hexagonal La₂O₃ (P3̄m1, #164), defect pair of Al incorporated on the La sublattice and Y incorporated on the La sublattice, charge +1, spin 1/2, about C1 symmetry, nucleus: La with 7 O at 2.34 to 2.84 Å, 4.62 Å from the atom with the most spin
functional: HSE
remark: a lower, rearranged state exists; the isotropic part lacks core polarization
lanthanum-139 principal hyperfine constant closest to zero: 15.4 MHz
principal ¹³⁹La hyperfine coupling of second-largest magnitude: 15.6 MHz
eigenvalue of the ¹³⁹La hyperfine interaction tensor with the largest absolute value: 30.2 MHz